Simulation summary

Crystal, Space group, Functional, Refractive index for 589 nm light polarised normal to the c axis, Refractive index nc at 589 nm
Cs2RbUF8, I-4m2, r2SCAN+U shifted to the HSE06 gap, 1.53, 1.52